Task: estimate the SevenNet-0 (machine-learned potential) result for HfTi2N in Cmc21.
Answer: shear modulus (Hill average) 31.47 GPa, Young's modulus (Hill average) 87.09 GPa, highest zone-centre vibration of the computed cell 526.5 cm⁻¹, Poisson's ratio (Hill average) 0.384, longitudinal speed of sound in a polycrystal 4.593 km/s and transverse speed of sound in a polycrystal 1.994 km/s

Task: estimate the SevenNet-0 (machine-learned potential) result for orthorhombic Zr₆Ga₂CN in Amm2 (m/n superlattice, m = 2, n = 2).
Answer: formation energy -0.86 eV per atom